Computed values

According to r2SCAN+rVV10, amorphous Ti58Nb19Al14La9 oxide (remark: a learned potential made the glass) has a constant-volume specific heat (harmonic approximation, 100 K) of 0.211 kJ/(kg K), a constant-volume specific heat (harmonic approximation, 150 K) of 0.339 kJ/(kg K), a constant-volume specific heat (harmonic approximation, 200 K) of 0.441 kJ/(kg K), a constant-volume specific heat (harmonic approximation, 250 K) of 0.519 kJ/(kg K), a constant-volume specific heat (harmonic approximation, 300 K) of 0.577 kJ/(kg K) and a constant-volume specific heat (harmonic approximation, 400 K) of 0.653 kJ/(kg K).
At the r2SCAN+rVV10 level, amorphous Mg36Al33Si31 oxide (remark: a learned potential made the glass) shows a constant-volume specific heat (harmonic approximation, 100 K) of 0.261 kJ/(kg K), a constant-volume specific heat (harmonic approximation, 150 K) of 0.438 kJ/(kg K), a constant-volume specific heat (harmonic approximation, 200 K) of 0.587 kJ/(kg K), a constant-volume specific heat (harmonic approximation, 250 K) of 0.707 kJ/(kg K), a constant-volume specific heat (harmonic approximation, 300 K) of 0.803 kJ/(kg K) and a constant-volume specific heat (harmonic approximation, 400 K) of 0.938 kJ/(kg K).
At the r2SCAN+rVV10 level, amorphous In–Ge–As–Te (8 at.% In, 9 at.% Ge, 10 at.% As and 73 at.% Te) (remark: a learned potential made the glass) shows a constant-volume specific heat (harmonic approximation, 100 K) of 0.174 kJ/(kg K), a constant-volume specific heat (harmonic approximation, 150 K) of 0.194 kJ/(kg K), a constant-volume specific heat (harmonic approximation, 200 K) of 0.202 kJ/(kg K), a constant-volume specific heat (harmonic approximation, 250 K) of 0.206 kJ/(kg K), a constant-volume specific heat (harmonic approximation, 300 K) of 0.209 kJ/(kg K) and a constant-volume specific heat (harmonic approximation, 400 K) of 0.211 kJ/(kg K).
According to r2SCAN+rVV10, amorphous Al-Ca-Si-O-N (cation ratio Al:Ca:Si = 65:19:16, N/(N+O) = 0.38) (remark: a learned potential made the glass) has a constant-volume specific heat (harmonic approximation, 100 K) of 0.231 kJ/(kg K), a constant-volume specific heat (harmonic approximation, 150 K) of 0.396 kJ/(kg K), a constant-volume specific heat (harmonic approximation, 200 K) of 0.538 kJ/(kg K), a constant-volume specific heat (harmonic approximation, 250 K) of 0.656 kJ/(kg K), a constant-volume specific heat (harmonic approximation, 300 K) of 0.749 kJ/(kg K) and a constant-volume specific heat (harmonic approximation, 400 K) of 0.879 kJ/(kg K).
At the r2SCAN+rVV10 level, amorphous Ge40Te53S7 (remark: a learned potential made the glass) shows a constant-volume specific heat (harmonic approximation, 500 K) of 0.249 kJ/(kg K) and a constant-volume specific heat (harmonic approximation, 600 K) of 0.250 kJ/(kg K).
At the r2SCAN+rVV10 level, amorphous Ge–As–Se (15 at.% Ge, 35 at.% As and 50 at.% Se) (remark: a learned potential made the glass) shows a constant-volume specific heat (harmonic approximation, 100 K) of 0.219 kJ/(kg K), a constant-volume specific heat (harmonic approximation, 150 K) of 0.265 kJ/(kg K), a constant-volume specific heat (harmonic approximation, 200 K) of 0.288 kJ/(kg K), a constant-volume specific heat (harmonic approximation, 250 K) of 0.301 kJ/(kg K), a constant-volume specific heat (harmonic approximation, 300 K) of 0.308 kJ/(kg K) and a constant-volume specific heat (harmonic approximation, 400 K) of 0.315 kJ/(kg K).
At the r2SCAN+rVV10 level, amorphous Al38Si28Sr20Hf14 oxynitride with 22% N (remark: a learned potential made the glass) shows a constant-volume specific heat (harmonic approximation, 500 K) of 0.612 kJ/(kg K) and a constant-volume specific heat (harmonic approximation, 600 K) of 0.642 kJ/(kg K).
According to DFT-r2SCAN, Fe–Ni–Cr–Si–B glass (37 at.% Fe, 36 at.% Ni, 5 at.% Cr, 10 at.% Si and 12 at.% B) (remark: a learned potential made the glass; some cells are partly ordered) has a constant-volume specific heat (harmonic approximation, 500 K) of 0.489 kJ/(kg K) and a constant-volume specific heat (harmonic approximation, 600 K) of 0.496 kJ/(kg K).